Q: What does r²SCAN give for AgReO4 [I41/a]?
A: The formation energy is -1.34 eV/atom.
Experiment gives AgReO4 (I41/a) a formation enthalpy of -736.38 kJ/mol.

Task: estimate the GGA-PBE result for IrCu2Al3 [Cmmm] (remark: doubtful: it includes the strain energy of another functional's geometry).
Answer: formation energy -0.44 eV/atom

Task: estimate the GGA-PBE result for monoclinic ordered In₀.₃₇₅Ga₀.₅Al₀.₁₂₅N [Pm].
Answer: formation energy -0.31 eV/atom

Q: What does r²SCAN give for NaMnFeAs2 [Cmme] (remark: doubtful: it includes the strain energy of another functional's geometry)?
A: The formation energy is -0.27 eV/atom.